| Formula | Space group | Functional | Result |
|---|---|---|---|
| Hf2AuIn | P4/mmm | r2SCAN | resistivity times mean free path along worst axis 18.2 ×10⁻¹⁶ Ω m² |
| SrCaNi<sub>4</sub>Sn<sub>2</sub> | P-6m2, no. 187 | r2SCAN | resistivity times mean free path along worst axis 49.8 ×10⁻¹⁶ Ω m² |
| La9InAl2 | P4/mmm | r2SCAN | resistivity times mean free path along worst axis 15.3 ×10⁻¹⁶ Ω m²; spin polarisation of current 1 % |
| HfZr<sub>2</sub>Ni<sub>3</sub>PdAs<sub>4</sub> | Pm, no. 6 | r2SCAN | resistivity times mean free path along worst axis 189 ×10⁻¹⁶ Ω m² |